ScNiRu₂B [P4/mmm, no. 123]; r²SCAN; energy of formation -0.43 eV per atom
La₃Ga₂AlO₉ [P3̄m1, no. 164]; r²SCAN; energy of formation -3.16 eV per atom
La₂InGe [Amm2, no. 38]; r²SCAN; energy of formation -0.80 eV per atom
RbCuH₂ [Fddd, no. 70]; r²SCAN; energy of formation -0.19 eV per atom